Computed values

1. zinc-blende AlAs (F-43m), Zn on Al's site, charge -1, atom: As with 3 Al at 2.43 Å and 1 Zn at 2.46 Å, 2.5 Å from the defect: r2SCAN meta-GGA net Bader charge on As in the ground state -1.78 e, change in As Bader charge relative to the perfect crystal 0.24 e